Simulation summary

third intermediate in the aqueous cleavage of the B-N bond of B(NH2)(OH)-NHB(NH2)2 (a cluster model of boron nitride) by acid hydrolysis with H3O⁺, 3 further explicit waters, etchant at 1 mol/L, associative path; at this point: adduct
functional: ωB97M-V/SMD//B3LYP-D4
B-N Wiberg bond order (bond to the leaving group): 0.64
intrinsic atomic orbital charge on the central B: 0.87 e
intrinsic atomic orbital charge on the leaving N: -0.72 e

the first intermediate in the aqueous cleavage of the B-N bond of B(OH)2-NHBH2 (a cluster model of boron nitride) by H3PO4, 3 further explicit waters, etchant at 1 mol/L, associative path; at this point: adduct
functional: ωB97M-V/SMD//B3LYP-D4
B-N Wiberg bond order (bond to the leaving group): 0.77
intrinsic atomic orbital charge on the central B: 0.85 e
intrinsic atomic orbital charge on the leaving N: -0.82 e

second intermediate in the aqueous cleavage of the B-N bond of B(OH)2-NHB(NH2)2 (a cluster model of boron nitride) by HF with H3O⁺, 3 further explicit waters, etchant at 1 mol/L, its parts already together, associative path; at this point: adduct
functional: ωB97M-V/SMD//B3LYP-D4
B-N Wiberg bond order (bond to the leaving group): 0.56
intrinsic atomic orbital charge on the central B: 0.95 e
intrinsic atomic orbital charge on the leaving N: -0.75 e
B-F Wiberg bond order (new bond): 0.71

second transition state in the aqueous cleavage of the B-N bond of B(OH)2-NHB(NH2)2 (a cluster model of boron nitride) by acid hydrolysis with H3O⁺, 3 further explicit waters, etchant at 1 mol/L, associative path; at this point: H transfer
functional: ωB97M-V/SMD//B3LYP-D4
B-N Wiberg bond order (bond to the leaving group): 0.60
intrinsic atomic orbital charge on the central B: 0.90 e
intrinsic atomic orbital charge on the leaving N: -0.72 e